Relaxed structures from a DFT study of O on As's site next to interstitial H in GaAs (F-43m)

They can include metastable forms and reference structures, such as a clean host or a free molecule. Learned potentials proposed many of the starting structures, and made any amorphous part.

A periodic cell (As107Ga108HO), relaxed in HSE06:
217
Lattice="0 0 -17.0037 17.0042 0 0 0 -17.0043 0" pbc="T T T"
Ga 5.717 -16.966 -16.964
Ga 8.525 -14.157 -17
Ga 2.874 -14.121 -16.965
Ga 5.682 -11.313 -17
As 1.416 -4.122 -15.703
As 15.716 -1.417 -15.704
As 7.126 -15.558 -15.558
As 12.777 -15.601 -15.601
As 15.602 -12.764 -15.596
As 4.281 -12.712 -15.558
As 9.941 -12.746 -15.583
As 1.419 -9.911 -15.588
As 7.092 -9.897 -15.583
As 12.766 -9.915 -15.592
As 4.237 -7.061 -15.601
As 9.923 -7.072 -15.592
As 15.601 -7.064 -15.599
As 7.074 -4.237 -15.596
As 12.774 -4.237 -15.599
As 9.927 -1.414 -15.587
As 1.482 -15.546 -15.546
As 4.293 -1.355 -15.545
Ga 8.525 -17.001 -14.156
Ga 0.007 -14.162 -14.161
Ga 5.687 -14.152 -14.151
Ga 11.36 -14.175 -14.174
Ga 2.838 -11.313 -14.157
Ga 8.513 -11.326 -14.17
Ga 14.179 -11.343 -14.181
Ga 0.003 -8.488 -14.178
Ga 5.664 -8.478 -14.175
Ga 11.339 -8.5 -14.179
Ga 8.496 -5.66 -14.181
Ga 14.176 -5.663 -14.178
Ga 2.821 -5.589 -14.245
Ga 0.006 -2.828 -14.181
Ga 5.678 -2.828 -14.161
Ga 11.351 -2.832 -14.178
Ga 14.249 -0.013 -14.245
Ga 2.874 -16.966 -14.121
As 15.601 -15.597 -12.765
As 12.766 -12.754 -12.754
As 9.926 -9.913 -12.752
As 15.596 -9.921 -12.765
As 7.084 -7.072 -12.754
As 12.755 -7.083 -12.764
As 1.425 -7.04 -12.795
As 4.242 -4.237 -12.764
As 9.917 -4.242 -12.765
As 15.594 -4.244 -12.762
As 1.426 -1.408 -12.758
As 12.798 -1.409 -12.795
As 4.28 -15.558 -12.713
As 9.941 -15.583 -12.746
As 1.429 -12.749 -12.749
As 7.1 -12.738 -12.738
As 4.256 -9.897 -12.746
As 7.09 -1.405 -12.749
Ga 14.169 -8.51 -11.351
Ga 11.329 -5.669 -11.351
Ga 5.682 -17.001 -11.313
Ga 2.838 -14.157 -11.313
Ga 8.513 -14.17 -11.325
Ga 14.179 -14.182 -11.342
Ga 0.003 -11.34 -11.339
Ga 5.669 -11.326 -11.326
Ga 11.341 -11.339 -11.338
Ga 2.829 -8.473 -11.348
Ga 8.5 -8.498 -11.339
Ga 0.004 -5.664 -11.346
Ga 5.657 -5.66 -11.342
Ga 2.833 -2.825 -11.334
Ga 8.5 -2.831 -11.339
Ga 14.175 -2.831 -11.345
Ga 0.01 -0.002 -11.334
Ga 11.365 -0.006 -11.348
As 1.419 -15.587 -9.911
As 7.092 -15.583 -9.898
As 12.766 -15.593 -9.915
As 9.926 -12.753 -9.912
As 15.596 -12.766 -9.922
As 4.256 -12.746 -9.898
As 1.426 -9.928 -9.929
As 7.086 -9.913 -9.913
As 12.756 -9.924 -9.924
As 4.246 -7.072 -9.915
As 9.915 -7.083 -9.924
As 15.588 -7.094 -9.939
As 12.744 -4.25 -9.938
As 1.417 -4.248 -9.921
As 7.073 -4.242 -9.921
As 4.251 -1.414 -9.911
As 9.91 -1.409 -9.928
As 15.59 -1.417 -9.921
Ga 0.003 -14.179 -8.487
Ga 5.664 -14.175 -8.478
Ga 11.339 -14.18 -8.5
Ga 14.169 -11.352 -8.509
Ga 2.829 -11.348 -8.473
Ga 8.5 -11.339 -8.498
Ga 5.659 -8.5 -8.5
Ga 11.329 -8.51 -8.509
Ga 16.999 -8.525 -8.524
Ga 2.829 -5.658 -8.493
Ga 8.488 -5.669 -8.509
Ga 14.156 -5.683 -8.529
Ga 5.66 -2.832 -8.487
Ga 11.315 -2.839 -8.523
Ga 16.999 -2.841 -8.502
Ga 2.827 -0.008 -8.491
Ga 8.49 -0.006 -8.473
Ga 14.18 -0.006 -8.492
As 4.237 -15.601 -7.061
As 9.923 -15.593 -7.073
As 15.601 -15.6 -7.064
As 7.084 -12.754 -7.073
As 12.755 -12.765 -7.083
As 4.246 -9.915 -7.073
As 9.915 -9.924 -7.083
As 15.588 -9.939 -7.095
As 1.412 -7.114 -7.115
As 7.074 -7.083 -7.083
As 12.743 -7.095 -7.095
As 9.9 -4.25 -7.094
As 15.566 -4.272 -7.114
As 4.239 -4.237 -7.065
As 1.409 -1.425 -7.077
As 12.725 -1.422 -7.113
As 1.425 -12.794 -7.041
As 7.043 -1.409 -7.04
Ga 8.496 -14.182 -5.66
Ga 14.177 -14.179 -5.662
Ga 11.329 -11.352 -5.669
Ga 0.004 -11.346 -5.664
Ga 5.657 -11.343 -5.66
Ga 2.829 -8.493 -5.658
Ga 8.487 -8.51 -5.669
Ga 14.155 -8.531 -5.683
Ga 5.66 -5.663 -5.662
Ga 11.309 -5.683 -5.682
Ga 16.972 -5.724 -5.723
Ga 14.118 -2.866 -5.721
Ga 8.493 -2.831 -5.663
Ga 11.346 -0.006 -5.658
Ga 2.822 -14.244 -5.59
Ga 2.798 -2.844 -5.635
Ga 5.593 -0.013 -5.589
Ga 16.995 -0.037 -5.634
As 12.743 -9.939 -4.251
As 9.9 -7.094 -4.251
As 15.565 -7.116 -4.273
As 1.359 -4.318 -4.319
As 12.724 -4.272 -4.272
As 15.523 -1.475 -4.315
As 7.074 -15.597 -4.237
As 12.774 -15.6 -4.237
As 4.242 -12.764 -4.237
As 9.917 -12.766 -4.243
As 15.595 -12.762 -4.244
As 1.417 -9.921 -4.249
As 7.073 -9.921 -4.243
As 4.239 -7.064 -4.237
As 7.076 -4.244 -4.244
As 9.917 -1.417 -4.248
As 1.418 -15.702 -4.124
As 4.134 -1.417 -4.123
Ga 14.116 -5.724 -2.867
Ga 16.89 -2.952 -2.948
Ga 0.006 -14.183 -2.829
Ga 5.677 -14.162 -2.827
Ga 11.352 -14.178 -2.832
Ga 2.833 -11.335 -2.824
Ga 8.499 -11.34 -2.831
Ga 14.175 -11.346 -2.831
Ga 5.66 -8.488 -2.832
Ga 11.314 -8.525 -2.84
Ga 16.998 -8.502 -2.84
Ga 8.492 -5.664 -2.831
Ga 2.798 -5.634 -2.844
Ga 5.657 -2.828 -2.829
Ga 11.337 -2.841 -2.84
Ga 8.504 -0.002 -2.824
Ga 14.204 -0.036 -2.843
Ga 2.768 -0.066 -2.494
H 0.781 -2.078 -2.053
As 15.519 -4.318 -1.475
As 15.714 -15.702 -1.416
As 9.927 -15.587 -1.415
As 4.292 -15.546 -1.353
As 1.426 -12.758 -1.408
As 12.797 -12.794 -1.409
As 7.089 -12.749 -1.405
As 4.25 -9.911 -1.415
As 9.909 -9.928 -1.408
As 15.59 -9.921 -1.418
As 1.409 -7.076 -1.426
As 12.724 -7.114 -1.422
As 7.043 -7.04 -1.409
As 9.917 -4.248 -1.418
As 4.135 -4.122 -1.418
As 7.081 -1.408 -1.408
As 12.761 -1.425 -1.425
O 1.949 -0.884 -0.886
Ga 2.767 -2.495 -0.067
Ga 0.341 -0.066 -0.067
Ga 14.249 -14.244 -0.012
Ga 0.01 -11.335 -0.002
Ga 11.365 -11.348 -0.005
Ga 2.826 -8.491 -0.008
Ga 8.49 -8.473 -0.005
Ga 14.18 -8.493 -0.005
Ga 11.345 -5.659 -0.005
Ga 5.593 -5.589 -0.013
Ga 16.994 -5.634 -0.037
Ga 8.504 -2.825 -0.001
Ga 14.203 -2.844 -0.037
Ga 11.348 -0.008 -0.008

A periodic cell (As107Ga108HO, charge +2), relaxed in HSE06:
217
Lattice="0 0 -17.0037 17.0042 0 0 0 -17.0043 0" pbc="T T T"
Ga 5.724 -16.988 -16.986
Ga 11.307 -16.995 -16.994
Ga 14.113 -14.125 -16.986
Ga 11.328 -11.319 -17.001
Ga 5.674 -5.674 -17.001
Ga 16.628 -16.686 -16.689
As 1.44 -4.153 -15.695
As 1.452 -15.583 -15.58
As 7.116 -15.574 -15.573
As 12.732 -15.582 -15.582
As 4.254 -12.757 -15.586
As 9.92 -12.742 -15.585
As 15.581 -12.747 -15.591
As 1.417 -9.921 -15.589
As 7.078 -9.918 -15.59
As 12.759 -9.912 -15.591
As 4.246 -7.081 -15.598
As 9.915 -7.092 -15.591
As 15.599 -7.077 -15.596
As 7.089 -4.255 -15.592
As 12.745 -4.262 -15.586
As 4.293 -1.393 -15.58
As 9.913 -1.422 -15.584
As 15.526 -1.461 -15.545
Ga 5.677 -14.171 -14.169
Ga 11.323 -14.158 -14.157
Ga 2.835 -11.336 -14.175
Ga 8.497 -11.332 -14.169
Ga 14.166 -11.328 -14.164
Ga 0.006 -8.498 -14.173
Ga 5.664 -8.501 -14.172
Ga 11.336 -8.504 -14.172
Ga 8.502 -5.678 -14.172
Ga 14.176 -5.673 -14.175
Ga 2.836 -5.621 -14.224
Ga 0.036 -2.84 -14.165
Ga 5.687 -2.848 -14.16
Ga 11.326 -2.842 -14.171
Ga 8.513 -0.002 -14.156
Ga 14.114 -16.986 -14.127
Ga 16.98 -14.146 -14.146
Ga 2.848 -0.03 -14.139
As 4.254 -15.587 -12.757
As 1.424 -12.754 -12.753
As 7.083 -12.752 -12.752
As 12.754 -12.75 -12.751
As 4.249 -9.921 -12.759
As 9.919 -9.92 -12.757
As 15.593 -9.916 -12.757
As 1.427 -7.057 -12.79
As 7.083 -7.09 -12.758
As 12.757 -7.087 -12.761
As 4.249 -4.25 -12.764
As 9.915 -4.258 -12.756
As 15.599 -4.252 -12.771
As 7.088 -1.417 -12.752
As 9.92 -15.585 -12.742
As 15.581 -15.591 -12.747
As 1.417 -1.421 -12.739
As 12.731 -1.43 -12.737
Ga 2.833 -8.495 -11.356
Ga 11.328 -17.002 -11.319
Ga 2.835 -14.177 -11.335
Ga 8.496 -14.17 -11.331
Ga 14.165 -14.164 -11.327
Ga 5.665 -11.337 -11.336
Ga 11.332 -11.336 -11.336
Ga 17.001 -11.337 -11.336
Ga 8.501 -8.507 -11.341
Ga 14.169 -8.506 -11.341
Ga 0.005 -5.675 -11.349
Ga 5.666 -5.677 -11.344
Ga 11.336 -5.676 -11.344
Ga 2.843 -2.845 -11.331
Ga 8.501 -2.842 -11.338
Ga 14.179 -2.84 -11.345
Ga 5.67 -0.005 -11.336
Ga 17.002 0 -11.327
As 1.417 -15.59 -9.92
As 7.078 -15.59 -9.918
As 12.758 -15.59 -9.913
As 4.248 -12.76 -9.921
As 9.919 -12.757 -9.92
As 15.592 -12.757 -9.916
As 1.425 -9.927 -9.927
As 7.085 -9.925 -9.925
As 12.754 -9.923 -9.924
As 4.25 -7.092 -9.929
As 9.92 -7.091 -9.928
As 15.592 -7.09 -9.932
As 1.417 -4.26 -9.926
As 7.081 -4.258 -9.928
As 12.759 -4.258 -9.935
As 4.253 -1.422 -9.922
As 9.91 -1.422 -9.918
As 15.586 -1.422 -9.923
Ga 0.005 -14.174 -8.498
Ga 5.663 -14.174 -8.5
Ga 11.335 -14.173 -8.504
Ga 2.832 -11.357 -8.493
Ga 8.501 -11.342 -8.507
Ga 14.168 -11.341 -8.506
Ga 5.666 -8.513 -8.511
Ga 11.333 -8.511 -8.511
Ga 17.001 -8.518 -8.517
Ga 2.835 -5.678 -8.515
Ga 8.5 -5.679 -8.515
Ga 14.166 -5.683 -8.519
Ga 5.671 -2.841 -8.51
Ga 11.336 -2.846 -8.521
Ga 17.001 -2.846 -8.518
Ga 2.84 -0.003 -8.512
Ga 8.494 -0.004 -8.502
Ga 14.178 -0.004 -8.502
As 4.245 -15.6 -7.08
As 9.914 -15.59 -7.092
As 15.598 -15.595 -7.078
As 1.426 -12.791 -7.057
As 7.082 -12.758 -7.09
As 12.755 -12.76 -7.088
As 4.249 -9.929 -7.092
As 9.919 -9.927 -7.092
As 15.591 -9.931 -7.091
As 1.423 -7.103 -7.103
As 7.085 -7.097 -7.097
As 12.754 -7.096 -7.097
As 4.255 -4.266 -7.097
As 9.923 -4.261 -7.104
As 15.582 -4.259 -7.1
As 1.415 -1.424 -7.104
As 7.079 -1.426 -7.086
As 12.741 -1.415 -7.102
Ga 8.5 -14.173 -5.677
Ga 14.175 -14.175 -5.674
Ga 0.004 -11.349 -5.675
Ga 5.664 -11.346 -5.676
Ga 11.335 -11.344 -5.675
Ga 2.835 -8.516 -5.677
Ga 8.499 -8.515 -5.678
Ga 14.165 -8.519 -5.683
Ga 5.676 -5.681 -5.68
Ga 11.328 -5.687 -5.687
Ga 16.985 -5.708 -5.708
Ga 14.132 -2.859 -5.707
Ga 2.84 -2.833 -5.711
Ga 8.514 -2.843 -5.69
Ga 0.032 -0.002 -5.68
Ga 5.672 0 -5.672
Ga 11.326 -0.004 -5.678
Ga 2.835 -14.226 -5.619
As 7.087 -15.593 -4.255
As 12.743 -15.585 -4.264
As 9.913 -12.756 -4.259
As 15.597 -12.77 -4.253
As 1.417 -9.927 -4.259
As 7.08 -9.928 -4.258
As 12.757 -9.933 -4.259
As 4.255 -7.097 -4.265
As 9.923 -7.103 -4.262
As 15.582 -7.1 -4.26
As 1.452 -4.289 -4.288
As 7.118 -4.278 -4.277
As 12.738 -4.262 -4.263
As 4.279 -1.477 -4.26
As 9.913 -1.421 -4.264
As 15.547 -1.384 -4.284
As 1.439 -15.696 -4.152
As 4.248 -12.765 -4.249
Ga 16.716 -3.122 -3.124
Ga 14.134 -5.705 -2.86
Ga 5.734 -2.863 -2.861
Ga 11.309 -2.853 -2.853
Ga 0.034 -14.165 -2.841
Ga 5.686 -14.163 -2.847
Ga 11.324 -14.171 -2.842
Ga 2.842 -11.333 -2.844
Ga 8.5 -11.339 -2.84
Ga 14.177 -11.344 -2.84
Ga 5.671 -8.511 -2.839
Ga 11.336 -8.52 -2.845
Ga 17.001 -8.518 -2.846
Ga 2.841 -5.712 -2.831
Ga 8.514 -5.691 -2.841
Ga 2.97 -0.097 -2.762
Ga 8.506 -0.003 -2.84
Ga 14.103 -0.018 -2.828
As 15.523 -15.543 -1.463
As 4.28 -4.262 -1.475
As 4.291 -15.582 -1.39
As 9.912 -15.584 -1.423
As 7.088 -12.753 -1.417
As 1.416 -12.741 -1.421
As 12.729 -12.735 -1.432
As 4.253 -9.924 -1.422
As 9.91 -9.917 -1.422
As 15.586 -9.923 -1.423
As 1.416 -7.105 -1.424
As 7.08 -7.086 -1.426
As 12.742 -7.101 -1.416
As 9.914 -4.263 -1.421
As 15.55 -4.282 -1.385
As 7.096 -1.421 -1.421
As 12.702 -1.421 -1.422
O 2.186 -1.313 -1.308
H 1.949 -0.65 -0.644
Ga 2.971 -2.765 -0.094
Ga 8.513 -14.158 -0.001
Ga 2.847 -14.141 -0.027
Ga 5.67 -11.337 -0.004
Ga 17.001 -11.328 0.001
Ga 2.841 -8.514 -0.001
Ga 8.494 -8.503 -0.003
Ga 14.179 -8.502 -0.004
Ga 0.033 -5.68 -0.003
Ga 11.327 -5.677 -0.004
Ga 8.507 -2.841 -0.003
Ga 14.104 -2.827 -0.02

A periodic cell (As107Ga108HO, charge +1, net moment 1 μB), relaxed in HSE06:
217
Lattice="0 0 -17.0037 17.0042 0 0 0 -17.0043 0" pbc="T T T"
Ga 5.714 -16.984 -16.982
Ga 11.323 -16.988 -16.987
Ga 2.821 -14.167 -16.988
Ga 8.513 -14.153 -16.995
Ga 14.135 -14.134 -16.979
Ga 0.001 -11.332 -16.995
Ga 5.666 -11.335 -16.996
Ga 11.332 -11.314 -16.994
Ga 2.841 -8.506 -16.996
Ga 8.499 -8.499 -16.997
Ga 14.183 -8.493 -16.998
Ga 0.036 -5.664 -16.999
Ga 5.687 -5.674 -16.994
Ga 11.332 -5.666 -16.996
Ga 8.51 -2.831 -16.997
Ga 14.131 -2.8 -16.98
Ga 16.887 -16.938 -16.938
As 1.441 -4.135 -15.693
As 1.396 -15.575 -15.575
As 7.111 -15.567 -15.567
As 12.738 -15.572 -15.571
As 4.248 -12.753 -15.58
As 9.921 -12.734 -15.577
As 15.582 -12.74 -15.576
As 1.418 -9.915 -15.581
As 7.078 -9.912 -15.582
As 12.759 -9.903 -15.581
As 4.248 -7.071 -15.59
As 9.916 -7.081 -15.581
As 15.601 -7.066 -15.587
As 12.747 -4.25 -15.577
As 7.089 -4.243 -15.583
As 4.263 -1.378 -15.594
As 9.918 -1.412 -15.576
As 15.54 -1.405 -15.549
Ga 2.822 -16.989 -14.167
Ga 8.512 -16.997 -14.152
Ga 5.67 -14.162 -14.161
Ga 11.328 -14.153 -14.152
Ga 2.834 -11.332 -14.164
Ga 8.497 -11.324 -14.161
Ga 14.171 -11.32 -14.157
Ga 0.007 -8.49 -14.166
Ga 5.663 -8.492 -14.164
Ga 11.338 -8.493 -14.163
Ga 8.502 -5.664 -14.163
Ga 14.178 -5.659 -14.165
Ga 2.832 -5.603 -14.225
Ga 0.008 -2.811 -14.185
Ga 5.666 -2.827 -14.174
Ga 11.332 -2.829 -14.159
Ga 14.137 -16.98 -14.134
Ga 16.993 -14.151 -14.149
As 4.249 -15.581 -12.753
As 4.249 -9.913 -12.751
As 7.084 -7.08 -12.75
As 12.758 -7.076 -12.751
As 1.428 -7.045 -12.785
As 4.247 -4.237 -12.76
As 15.603 -4.239 -12.765
As 1.416 -1.407 -12.752
As 7.08 -1.409 -12.754
As 9.92 -15.577 -12.734
As 15.582 -15.576 -12.739
As 1.417 -12.74 -12.741
As 7.083 -12.744 -12.744
As 12.756 -12.742 -12.742
As 9.92 -9.911 -12.748
As 15.594 -9.905 -12.746
As 9.917 -4.247 -12.747
As 12.737 -1.413 -12.732
Ga 0 -16.995 -11.331
Ga 5.666 -16.998 -11.334
Ga 11.332 -16.995 -11.313
Ga 2.834 -14.165 -11.332
Ga 8.497 -14.162 -11.323
Ga 14.17 -14.158 -11.32
Ga 0.001 -11.324 -11.323
Ga 5.665 -11.329 -11.328
Ga 11.335 -11.328 -11.328
Ga 2.833 -8.484 -11.349
Ga 8.502 -8.497 -11.332
Ga 14.172 -8.495 -11.331
Ga 0.005 -5.661 -11.343
Ga 5.664 -5.664 -11.341
Ga 11.339 -5.664 -11.334
Ga 2.834 -2.825 -11.336
Ga 8.497 -2.829 -11.336
Ga 14.18 -2.828 -11.341
As 1.418 -15.582 -9.914
As 7.077 -15.583 -9.911
As 12.758 -15.581 -9.903
As 4.249 -12.751 -9.912
As 9.92 -12.748 -9.911
As 15.593 -12.746 -9.905
As 1.426 -9.912 -9.913
As 7.087 -9.916 -9.916
As 12.757 -9.914 -9.914
As 4.251 -7.082 -9.922
As 9.922 -7.082 -9.919
As 15.595 -7.078 -9.921
As 1.419 -4.247 -9.921
As 7.082 -4.249 -9.922
As 12.764 -4.246 -9.925
As 4.251 -1.413 -9.918
As 9.911 -1.413 -9.913
As 15.59 -1.411 -9.917
Ga 2.84 -16.998 -8.504
Ga 8.498 -16.999 -8.498
Ga 14.182 -16.999 -8.493
Ga 0.007 -14.167 -8.489
Ga 5.662 -14.166 -8.491
Ga 11.337 -14.164 -8.492
Ga 2.832 -11.35 -8.483
Ga 8.502 -11.333 -8.496
Ga 14.171 -11.331 -8.494
Ga 0 -8.503 -8.502
Ga 5.667 -8.504 -8.503
Ga 11.336 -8.501 -8.5
Ga 2.836 -5.666 -8.508
Ga 8.502 -5.668 -8.506
Ga 14.172 -5.669 -8.505
Ga 0.001 -2.834 -8.508
Ga 5.671 -2.83 -8.505
Ga 11.34 -2.834 -8.512
As 4.247 -15.591 -7.07
As 9.915 -15.581 -7.081
As 15.6 -15.587 -7.067
As 7.083 -12.751 -7.08
As 12.758 -12.751 -7.077
As 4.251 -9.922 -7.082
As 9.922 -9.919 -7.082
As 15.595 -9.92 -7.078
As 1.425 -7.088 -7.088
As 7.088 -7.089 -7.089
As 12.759 -7.086 -7.086
As 4.258 -4.257 -7.089
As 9.929 -4.253 -7.096
As 15.588 -4.246 -7.085
As 1.42 -1.416 -7.092
As 7.088 -1.419 -7.084
As 12.747 -1.406 -7.089
As 1.428 -12.785 -7.045
Ga 0.034 -16.998 -5.663
Ga 5.685 -16.996 -5.671
Ga 11.331 -16.996 -5.666
Ga 8.501 -14.164 -5.663
Ga 14.177 -14.165 -5.659
Ga 0.005 -11.344 -5.661
Ga 5.663 -11.342 -5.663
Ga 11.339 -11.335 -5.663
Ga 2.836 -8.509 -5.666
Ga 8.502 -8.507 -5.667
Ga 14.171 -8.506 -5.668
Ga 5.678 -5.672 -5.671
Ga 11.335 -5.675 -5.675
Ga 16.995 -5.687 -5.686
Ga 2.85 -2.822 -5.696
Ga 8.52 -2.833 -5.681
Ga 14.145 -2.843 -5.684
Ga 2.831 -14.226 -5.602
As 12.746 -15.577 -4.251
As 4.259 -7.09 -4.257
As 9.928 -7.095 -4.253
As 1.458 -4.27 -4.268
As 7.126 -4.271 -4.271
As 4.301 -1.462 -4.265
As 9.919 -1.412 -4.252
As 15.554 -1.369 -4.261
As 7.087 -15.584 -4.243
As 4.247 -12.761 -4.236
As 15.603 -12.765 -4.239
As 9.916 -12.747 -4.247
As 1.42 -9.922 -4.247
As 7.081 -9.922 -4.249
As 12.763 -9.924 -4.247
As 15.588 -7.085 -4.246
As 12.744 -4.25 -4.25
As 1.441 -15.694 -4.134
Ga 16.766 -3.064 -3.067
Ga 5.737 -2.858 -2.856
Ga 8.51 -16.999 -2.83
Ga 14.131 -16.98 -2.8
Ga 0.008 -14.185 -2.812
Ga 5.664 -14.176 -2.826
Ga 11.332 -14.159 -2.828
Ga 2.834 -11.337 -2.825
Ga 8.497 -11.337 -2.828
Ga 14.18 -11.341 -2.827
Ga 0.001 -8.509 -2.833
Ga 5.671 -8.506 -2.829
Ga 11.341 -8.512 -2.833
Ga 2.851 -5.697 -2.82
Ga 8.52 -5.682 -2.832
Ga 14.147 -5.683 -2.843
Ga 11.324 -2.834 -2.834
Ga 2.956 -0.131 -2.752
As 4.303 -4.268 -1.46
O 2.187 -1.545 -1.538
As 4.261 -15.596 -1.377
As 9.918 -15.576 -1.412
As 15.539 -15.548 -1.405
As 1.416 -12.753 -1.408
As 7.08 -12.755 -1.409
As 12.737 -12.731 -1.413
As 4.252 -9.919 -1.413
As 9.912 -9.912 -1.413
As 15.591 -9.917 -1.412
As 1.421 -7.093 -1.416
As 7.089 -7.085 -1.419
As 12.749 -7.088 -1.407
As 9.92 -4.252 -1.413
As 15.557 -4.259 -1.37
As 7.098 -1.414 -1.413
As 12.726 -1.409 -1.41
H 1.391 -1.133 -1.126
Ga 2.958 -2.756 -0.128
